At the r²SCAN level, the (101) BaLa2Ta2N6 surface [I4/mmm, #139] (terminated by a half layer of Ba, with N beneath) shows a scalar surface stress ½ Tr f (positive if tensile) of 1.9 N/m. At the r²SCAN level, the (110) cubic Laves phase LaAl2 surface (terminated by a half layer of Al, with LaAl beneath) shows a scalar surface stress ½ Tr f (positive if tensile) of 1.0 N/m. At the r²SCAN level, the (010) La2HfVN5 surface [Cmc21, #36] (N-terminated, with N beneath) shows a scalar surface stress ½ Tr f (positive if tensile) of -0.4 N/m. According to r2SCAN+rVV10, the (010) (H3O)2ZrF6 surface [C2/c, #15] (terminated by 2 H, with 2 F beneath) has a scalar surface stress ½ Tr f (positive if tensile) of 0.5 N/m. At the r²SCAN level, the (410) SrMgSi2 surface [Pnma, #62] (Si-terminated, with Si and 2 Si beneath) shows a scalar surface stress ½ Tr f (positive if tensile) of 1.0 N/m. According to r²SCAN, the (110) FeGa5 surface [I4/mcm, #140] (terminated by a half layer of Ga, with Ga beneath) has a scalar surface stress ½ Tr f (positive if tensile) of 0.5 N/m. At the r2SCAN+rVV10 level, the (11-1) surface of Cs2GeSe3 [C2/m] (ending in Cs over Se) shows a scalar surface stress ½ Tr f (positive if tensile) of 0.1 N/m. At the r²SCAN level, the (101) Sc4Mg3Ni surface [P4/mmm, #123] (terminated by a half layer of Mg, with Sc and Mg beneath) shows a scalar surface stress ½ Tr f (positive if tensile) of 0.7 N/m. At the r²SCAN level, the (111) YMgAu2 surface [Fm-3m, #225] (terminated by a half layer of Mg, with Au beneath) shows a scalar surface stress ½ Tr f (positive if tensile) of 0.6 N/m. According to r²SCAN, the (001) surface of BaSr2FeO5 [Immm] (ending in Sr over O) has a scalar surface stress ½ Tr f (positive if tensile) of 0.2 N/m. According to r2SCAN+rVV10, the (100) LaBiIn2Se4 surface [P2/m, #10] (terminated by a half layer of BiIn, with Se beneath) has a scalar surface stress ½ Tr f (positive if tensile) of 0.1 N/m. At the r²SCAN level, the (101) surface of ScCu2Si2 [I4/mmm] (ending in half a plane of Sc over Cu) shows a scalar surface stress ½ Tr f (positive if tensile) of 0.4 N/m. According to r²SCAN, the (10-1) Ca3Al2P4 surface [C2/c, #15] (Al-terminated, with CaP beneath) has a scalar surface stress ½ Tr f (positive if tensile) of 0.2 N/m. At the r²SCAN level, the (010) AgCuS surface [Pnma, #62] (AgCuS-terminated, with AgCuS beneath) shows a scalar surface stress ½ Tr f (positive if tensile) of -0.3 N/m. At the r²SCAN level, the (112) Mn2Au5 surface [C2/m, #12] (Mn2Au5-terminated, with Mn2Au5 beneath) shows a scalar surface stress ½ Tr f (positive if tensile) of 2.6 N/m. At the r²SCAN level, the (001) Cs2(UO2)2(SO4)3 surface [P-421m, #113] (terminated by a half layer of Cs, with Cs beneath) shows a scalar surface stress ½ Tr f (positive if tensile) of 0.1 N/m. At the r²SCAN level, the (201) surface of Y2Ni2In [P4/mbm] (ending in Ni over Y) shows a scalar surface stress ½ Tr f (positive if tensile) of 1.0 N/m. According to r²SCAN, the (010) BaPdSi2 surface [Pmmn, #59] (Si-terminated, with BaPd beneath) has a scalar surface stress ½ Tr f (positive if tensile) of 0.1 N/m. According to r²SCAN, the (001) surface of ScFeSi [Pnma] (ending in Sc over Si) has a scalar surface stress ½ Tr f (positive if tensile) of 1.9 N/m. According to r²SCAN, the (100) perovskite CaMoO3 surface (terminated by 2 O, with Ca beneath) has a scalar surface stress ½ Tr f (positive if tensile) of 0.5 N/m. According to r²SCAN, the (10-10) Bi6WO12 surface [R-3, #148] (Bi-terminated, with BiO (out of BiO2), a half layer of O, O (out of BiO2) and BiO2 beneath) has a scalar surface stress ½ Tr f (positive if tensile) of 0.5 N/m. At the r²SCAN level, the (10-11) Sr2Rh3Ir surface [R-3m, #166] (terminated by a half layer of Rh, with Sr beneath) shows a scalar surface stress ½ Tr f (positive if tensile) of 2.0 N/m. At the r²SCAN level, the (001) TiCoP surface [Pnma, #62] (Co-terminated, with P beneath) shows a scalar surface stress ½ Tr f (positive if tensile) of 2.1 N/m. At the r2SCAN+rVV10 level, the (010) surface of HgIn4Te3 [Pmn21] (ending in 2 In over Hg) shows a scalar surface stress ½ Tr f (positive if tensile) of 0.2 N/m.